r²SCAN+rVV10 run on rubidium bismuth selenide RbBiSe2 [P6_3/mmc] finished: total magnetic moment per atom = 0.0 μB/atom
r²SCAN+rVV10 run on barium oxide BaO2 [Pnma] finished: total magnetic moment per atom = 0.0 μB/atom
r²SCAN+rVV10 run on Ba3Sc4O9 [R-3m] finished: total magnetic moment per atom = 0.0 μB/atom
r²SCAN+rVV10 run on rubidium bismuth oxide RbBiO3 [C2/m] finished: total magnetic moment per atom = 0.0 μB/atom
r2SCAN meta-GGA run on VO(PO4) [P4/n] finished: total magnetic moment per atom = 0.0 μB/atom
r2SCAN meta-GGA run on LiMg2Hf2TaN6 [Fddd] finished: total magnetic moment per atom = 0.0 μB/atom
r2SCAN meta-GGA run on NbOsSb [Pnma] finished: total magnetic moment per atom = 0.0 μB/atom
r2SCAN meta-GGA run on C2Hf3N [P-3m1] finished: total magnetic moment per atom = 0.0 μB/atom
r²SCAN+rVV10 run on KMg2HTe2 [P4/mmm] finished: total magnetic moment per atom = 0.0 μB/atom
GGA-PBEsol run on lanthanum aluminum nitride La4Al2N3 [P-3m1] finished: total magnetic moment per atom = 0.0 μB/atom
r2SCAN meta-GGA run on Cd3(CO3)2 [R-3c] finished: total magnetic moment per atom = 0.0 μB/atom
r2SCAN meta-GGA run on Ag3BiNa9Nb3O16 [R3m] finished: total magnetic moment per atom = 0.0 μB/atom
HSE06 hybrid DFT run on tin niobium oxide Sn2Nb2O7 [Pbcn] finished: total magnetic moment per atom = 0.0 μB/atom
r²SCAN+rVV10 run on lead zinc gallium selenide PbZn6Ga8Se20 [I-4] finished: total magnetic moment per atom = 0.0 μB/atom
r2SCAN meta-GGA run on yttrium osmium germanide Y5Os4Ge10 [P4/mbm] finished: total magnetic moment per atom = 0.0 μB/atom
r2SCAN meta-GGA run on beryllium aluminum fluoride BeAlF5 [Pnma] finished: total magnetic moment per atom = 0.0 μB/atom
r2SCAN meta-GGA run on Cu2GeHgS3Te [Cm] finished: total magnetic moment per atom = 0.0 μB/atom
r²SCAN+rVV10 run on HgS2Se6 [C2] finished: total magnetic moment per atom = 0.0 μB/atom
r²SCAN+rVV10 run on K-Au compound KAu [Pm-3m] finished: total magnetic moment per atom = 0.0 μB/atom
r2SCAN meta-GGA run on magnesium molybdenum oxide Mg2Mo3O8 [P6_3mc] finished: total magnetic moment per atom = 0.0 μB/atom
r2SCAN meta-GGA run on Heusler Rh2SnTi (remark: the magnetic order is undecided) finished: total magnetic moment per atom = 0.2 μB/atom
r2SCAN meta-GGA run on calcium tungsten nitride CaW3N6 [P6_3/mcm] (remark: the magnetic order is undecided) finished: total magnetic moment per atom = 0.1 μB/atom
r2SCAN meta-GGA run on Sm-Pt-In compound Sm2Pt2In [P4/mbm] (remark: 4f moments left out) finished: total magnetic moment per atom = 0.0 μB/atom
r²SCAN+rVV10 run on BrO2V [P2_1/m] finished: total magnetic moment per atom = 0.0 μB/atom
r2SCAN meta-GGA run on Al6O24Pb2Si6Sn [P3] finished: total magnetic moment per atom = 0.0 μB/atom
r2SCAN meta-GGA run on N3OTi8 [C2/m] finished: total magnetic moment per atom = 0.0 μB/atom
revTPSS run on hexagonal NiSb finished: total magnetic moment per atom = 0.0 μB/atom
r2SCAN meta-GGA run on Au3C8Sb3Ta16 [Imm2] finished: total magnetic moment per atom = 0.0 μB/atom
r2SCAN meta-GGA run on CN4SiZr4 [R3m] finished: total magnetic moment per atom = 0.0 μB/atom
r2SCAN meta-GGA run on Ag2MgS4Si [I-4] finished: total magnetic moment per atom = 0.0 μB/atom
r2SCAN meta-GGA run on B2O6SnV [R-3] finished: total magnetic moment per atom = 0.0 μB/atom
r²SCAN+rVV10 run on cesium copper aluminum telluride CsCuAl2Te4 [Ima2] finished: total magnetic moment per atom = 0.0 μB/atom